Crystal & Space group & Case & Theory & Remark & Result \\
\hline
Pt4GaSi & P4/mmm & neutral Si-on-Pt antisite, 24-atom cell & DFT-PBEsol & - & D(E) averaged from about 0.4 eV below to about 0.4 eV above E_F 0.348 states/eV per atom \\
Mo3Al2C & P4132 & - & PBEsol+SOC & - & D(E) averaged from about 0.4 eV below to about 0.4 eV above E_F 0.676 states/eV per atom \\
WSnS4 & Pmmn & sheet, 4 layers & optB86b-vdW & - & work function φ 6.06 eV \\
HgCd2MgTe4 & No. 82 & P-for-Te substitution (PTe), sublattice concentration 1/16 & r²SCAN+D3(BJ)-ATM & - & calculated widest band gap in the vicinity of the Fermi level 1.216 eV; calculated energy gap between occupied and unoccupied states 0.000 eV \\
TiHf3S4Se4 & No. 164 & Cl-for-S substitution (ClS) (site 2 of 2), sublattice concentration 1/12 & HSE06+D3(BJ) & doubtful: it includes the strain energy of another functional's geometry & substitution energy 0.28 eV \\
Zn2WO4 & C2/c & - & WC & - & directionally averaged hole effective mass (harmonic mean) 0.449 m₀ \\
Zn2Ir3 & No. 166 & - & DFT-PBEsol & - & a-axis length 2.732 Å; c-axis length 31.90 Å; mass density 17.09 g/cc; average nearest-neighbor distance 2.638 Å; shortest interatomic distance 2.634 Å \\
Mo2VC2 & No. 166 & - & OFR2 & - & calculated band gap E_g 0.00 eV \\
Al4W & No. 1 & - & DFT-PBEsol & - & D(E) averaged from about 0.4 eV below to about 0.4 eV above E_F 0.337 states/eV per atom \\
Sc3Ni4Ge4 & Immm & As substituting for Ge (9-fold site), 1 in 12 & OFR2 & doubtful: it includes the strain energy of another functional's geometry & substitution energy -0.71 eV \\
Al8Mn4Sc & No. 139 & neutral Al vacancy (VAl) (14-fold site), calculated in a cell of 26 atoms & DFT-r2SCAN & - & average displacement of first-nearest-neighbor atoms away from the defect site -0.014 Å; largest displacement magnitude among host-lattice atoms 0.109 Å \\
CoV11 & No. 71 & - & MEAM (force field) & - & isotropic shear modulus μ (Hill approximation) 52.43 GPa; modulus of elasticity (Hill average) 141.7 GPa; Poisson's ratio (Voigt–Reuss–Hill average) 0.351; speed of sound (longitudinal, polycrystalline) 5.994 km/s; transverse sound velocity v_t of the polycrystalline aggregate 2.872 km/s; elastic Debye temperature θ_D 404.0 K \\